Calculated properties

Y3Au3Sb4 (I-43d); a learned potential, quasi-harmonic to first order, on a structure that the potential relaxed and DFT didn't; orientationally averaged coefficient of linear thermal expansion α at 300 K from a machine-learned interatomic potential 11.3 ×10⁻⁶ K⁻¹; MLIP-predicted mean CLTE, 300 K to 1000 K 11.5 ×10⁻⁶ K⁻¹; MLIP-predicted mode-averaged Gruneisen parameter at T = 300 K 1.88; (∂P/∂T)_V at 300 K from a machine-learned interatomic potential 3.22 MPa/K; linear thermal expansion coefficient along the a axis at 300 K from a machine-learning potential 11.3 ×10⁻⁶ K⁻¹; b-axis CTE at 300 K (ML potential) 11.3 ×10⁻⁶ K⁻¹
MoZnTeO6 (P21212); DFT (r2SCAN); net spin moment 0.00 μB per atom